1. CoNiSi4 (I41/amd): PBEsol lattice parameter a 5.351 Å, unit-cell edge length c 10.66 Å, calculated density 5.004 g/cm3, mean nearest-neighbor separation 2.307 Å, closest atom–atom distance 2.304 Å
2. monoclinic AgAl5 (C2/m), Pd incorporated on the Ag sublattice, 1 of 6 replaced: PBEsol density of states within about 0.4 eV of the Fermi energy 0.343 states/eV per atom
3. Ru5Si3 (Pbam), (100) surface, 7.8 Å film: PET-OMat-S (machine-learned potential) surface energy per unit area 2.41 J m⁻²
4. trigonal Be2Cd2S3Te (P3m1), (11-20) surface, slab thickness = 5.9 Å: PBEsol VBM depth below vacuum 5.63 eV